Formula & System & Functional & Remark & BE(Pd 3d5/2) relative to the Fermi edge with single-line experimental calibration [eV] & XPS chemical shift of Pd 3d5/2 from the substrate component [eV] \\
\hline
bare (111)-oriented palladium surface & surface Pd atom (bonded to 9 Pd, and to W of the adsorbate; 0.1 Å above the adsorbate-free surface's top heavy atom; one of 3 alike) beside the adsorbed product of the step WF6 → WF5* + F*, adsorbed at an areal density of 0.95/nm² & PBEsol ΔSCF on r2SCAN+rVV10 geometries & its lab check passed, but had no case like this; the product may have lower forms & 335.32 & 0.23 \\